Computed values

| formula | space group | system | theory | remark | result |
|---|---|---|---|---|---|
| TaN | P-62m | vacancy-mediated migration of Si, substitutional on the Ta site, paired with V_Ta | RPBE on r²SCAN geometries | not checked against measurements; activation energies built on it missed their lab check | migration energy along [001] 3.97 eV; upper-bound activation energy for migration in three dimensions 4.64 eV; highest transition-state energy among the impurity hops, referenced to the ground-state impurity–vacancy complex 3.97 eV |
| Mo3Si | Pm-3n | Ta hopping between interstitial positions | RPBE on r²SCAN geometries | not checked against measurements | migration barrier in all three dimensions 2.06 eV; formation energy of the highest transition state for Ta migration, referenced to bulk Ta 8.72 eV; true interstitial energy above the ground-state configuration on a host lattice site 1.58 eV; direct interstitial hopping barrier (no intermediate substitutional configuration) 0.93 eV |
| Pd2Si | P-62m | Ag hopping between interstitial positions | RPBE on r²SCAN geometries | not checked against measurements; the whole cell distorts, so it may depend on the cell's size | E_m in the (001) plane 3.02 eV; upper-bound activation energy for migration in three dimensions 3.15 eV; formation energy of the highest transition state for Ag migration, referenced to bulk Ag 3.86 eV |
| AuAl2 | Fm-3m | vacancy-mediated migration of Ca, substitutional on the Al site, paired with V_Al | PBEsol on r²SCAN geometries | not checked against measurements; activation energies built on it missed their lab check | migration barrier in all three dimensions 1.20 eV; highest transition-state energy among the impurity hops, referenced to the ground-state impurity–vacancy complex 1.20 eV |
| diffusion of the interstitial C along the coincidence interface of RuAl(110) with N-terminated TiN(111) | - | near-coincidence 13:21 cell, rotated through 11.3°, TiN layer under 1.7% and -1.2% in-plane strain | RPBE | the same calculation in r2SCAN missed its lab check; an idealized interface | migration energy along [001] 1.78 eV; migration energy along [1-10] 1.78 eV; lowest activation energy for migration along the boundary minus that in the bulk 0.23 eV; migration barrier in the easiest direction minus the bulk's, plus the segregation energy -0.06 eV |
| diffusion of the pair of substitutional S and a vacancy on Co sites along the coincidence interface of Si-terminated CoSi2(111) with Ta-terminated WC-type TaN(0001) | - | matched at 7:12 surface cells, rotated by 10.9°, TaN strained by -2.2% and -2.2% | RPBE | the same calculation in r2SCAN missed its lab check; an idealized interface; the defect's lowest form includes an antisite, and might come apart; a path might leave an antisite behind; a lower path may exist | migration energy along [-101] 3.15 eV; migration energy along [1-21] 3.15 eV; lowest activation energy for migration along the boundary minus that in the bulk 1.05 eV; migration barrier in the easiest direction minus the bulk's, plus the segregation energy -0.20 eV |
| NbB2 | P6/mmm | vacancy-mediated migration of In, substitutional on the Nb site, paired with V_Nb | r²SCAN | not checked against measurements; the ideal crystal is unstable in this method; activation energies built on it missed their lab check | E_m in the (001) plane 5.62 eV; upper-bound activation energy for migration in three dimensions 8.17 eV; highest transition-state energy among the impurity hops, referenced to the ground-state impurity–vacancy complex 0.86 eV |
| CoSi2 | Fm-3m | vacancy-mediated migration of Fe, substitutional on the Co site, paired with V_Co | r²SCAN | not checked against measurements; an upper bound; a lower path may be missing; activation energies built on it missed their lab check | migration barrier in all three dimensions 2.31 eV; highest transition-state energy among the impurity hops, referenced to the ground-state impurity–vacancy complex 1.74 eV |
| diffusion of the pair of substitutional Cl and a vacancy on Si sites along the coincidence interface of tetragonal MoSi2(110) with Ta-terminated WC-type TaN(0001) | - | near-coincidence 4:9 cell, rotated through 0.1°, TaN layer under 2.8% and 2.5% in-plane strain | RPBE | the same calculation in r2SCAN missed its lab check; an idealized interface; may depend on the cell's width | migration energy along [-111] 2.67 eV; activation energy for in-plane migration normal to [-111] 2.67 eV; lowest activation energy for migration along the boundary minus that in the bulk 1.30 eV; migration barrier in the easiest direction minus the bulk's, plus the segregation energy -0.67 eV |
| NbAl3 | I4/mmm | vacancy-mediated migration of Bi, substitutional on the Al site, paired with V_Al | r²SCAN | not checked against measurements; activation energies built on it missed their lab check | E_m in the (001) plane 1.25 eV; upper-bound activation energy for migration in three dimensions 2.15 eV; highest transition-state energy among the impurity hops, referenced to the ground-state impurity–vacancy complex 0.83 eV |
| Ni2Al3 | P-3m1 | Ca migration by the vacancy mechanism, on Al's site, paired with a vacancy of Al | RPBE on r²SCAN geometries | not checked against measurements; activation energies built on it missed their lab check | E_m in the (001) plane 2.62 eV; upper-bound activation energy for migration in three dimensions 2.91 eV; highest transition-state energy among the impurity hops, referenced to the ground-state impurity–vacancy complex 2.62 eV |
| TiSi2 | Cmcm | vacancy-mediated migration of Sc, replacing titanium, paired with a titanium vacancy, with a < c < b | r²SCAN | not checked against measurements; an upper bound; activation energies built on it missed their lab check | migration energy along [001] 5.27 eV; upper bound on the migration barrier within the (010) plane 5.64 eV; upper-bound activation energy for migration in three dimensions 6.63 eV; highest transition-state energy among the impurity hops, referenced to the ground-state impurity–vacancy complex 4.67 eV |
| TiN | Fm-3m | Cr hopping between interstitial positions | optB86b-vdW on r²SCAN geometries | not checked against measurements | migration barrier in all three dimensions 0.56 eV; formation energy of the highest transition state for Cr migration, referenced to bulk Cr 7.95 eV |
| MoSi2 | I4/mmm | Os hopping between interstitial positions | PBEsol on r²SCAN geometries | not checked against measurements | E_m in the (001) plane 2.11 eV; migration barrier in all three dimensions 2.58 eV |
| RhSi | Pnma | Al hopping between interstitial positions, short axis b, intermediate axis a, long axis c | PBEsol on r²SCAN geometries | not checked against measurements | migration energy along [010] 0.31 eV; E_m in the (100) plane 0.68 eV; migration barrier in all three dimensions 1.64 eV; formation energy of the highest transition state for Al migration, referenced to bulk Al 2.43 eV; true interstitial energy above the ground-state configuration on a host lattice site 0.13 eV; direct interstitial hopping barrier (no intermediate substitutional configuration) 2.06 eV |
| diffusion of the pair of substitutional Al and a vacancy on Si sites in bulk C11b WSi2 | - | - | r²SCAN | not checked against measurements | activation barrier for migration 0.67 eV |
| IrSi | Pnma | Ag hopping between interstitial positions, short axis b, intermediate axis a, long axis c | PBEsol on r²SCAN geometries | not checked against measurements | migration energy along [010] 1.34 eV; migration barrier in all three dimensions 2.11 eV; formation energy of the highest transition state for Ag migration, referenced to bulk Ag 4.26 eV; true interstitial energy above the ground-state configuration on a host lattice site 1.02 eV; direct interstitial hopping barrier (no intermediate substitutional configuration) 2.32 eV |
| MoN | Pnma | vacancy-mediated migration of Rh, on the Mo site, paired with a V_Mo, axes b < c < a | PBEsol on r²SCAN geometries | not checked against measurements; the perfect host can distort, which makes this less sure; activation energies built on it missed their lab check | migration energy along [010] 3.05 eV; upper bound on the migration barrier within the (100) plane 3.29 eV; upper-bound activation energy for migration in three dimensions 3.29 eV; highest transition-state energy among the impurity hops, referenced to the ground-state impurity–vacancy complex 1.75 eV |
| rutile SnO2 | P42/mnm | Ca migration by the interstitial mechanism, path: the lowest for long-range travel along one line, charge +2 | r²SCAN | not checked against measurements | migration energy ΔE_m 0.20 eV; pressure derivative of the migration barrier, dE_m/dP 0.1 Å³; strain derivative of the migration barrier for biaxial strain in the (001) plane (tensile positive) -35 meV/%; dE_m/dε (uniaxial stress ∥ [100], tensile ε > 0) -7 meV/% |
| TaC | Fm-3m | Na migration by the vacancy mechanism, on Ta's site, paired with a vacancy of Ta | PBEsol on r²SCAN geometries | not checked against measurements; activation energies built on it missed their lab check | migration barrier in all three dimensions 5.51 eV; highest transition-state energy among the impurity hops, referenced to the ground-state impurity–vacancy complex 3.21 eV |
| Os | P63/mmc | vacancy-mediated migration of Ir, substitutional on the Os site, paired with V_Os | RPBE on r²SCAN geometries | not checked against measurements | E_m in the (001) plane 3.02 eV; upper-bound activation energy for migration in three dimensions 3.20 eV; highest transition-state energy among the impurity hops, referenced to the ground-state impurity–vacancy complex 2.80 eV; solute–vacancy binding enthalpy at 0 K (positive when the pair is bound) 0.18 eV |
| HfN | Fm-3m | vacancy-mediated migration of Sb, substitutional on the N site, paired with V_N | r²SCAN | not checked against measurements; activation energies built on it missed their lab check | migration barrier in all three dimensions 3.21 eV; highest transition-state energy among the impurity hops, referenced to the ground-state impurity–vacancy complex 3.05 eV |
| HfC | Fm-3m | Au migration by the vacancy mechanism, on C's site, paired with a vacancy of C | RPBE on r²SCAN geometries | not checked against measurements; activation energies built on it missed their lab check | migration barrier in all three dimensions 3.68 eV; highest transition-state energy among the impurity hops, referenced to the ground-state impurity–vacancy complex 2.34 eV |
| NbSi2 | P6222 | vacancy-mediated migration of Au, substitutional on the Nb site, paired with V_Nb | r²SCAN | not checked against measurements; an upper bound; activation energies built on it missed their lab check | migration energy along [001] 5.12 eV; upper-bound activation energy for migration in three dimensions 5.53 eV; highest transition-state energy among the impurity hops, referenced to the ground-state impurity–vacancy complex 1.14 eV |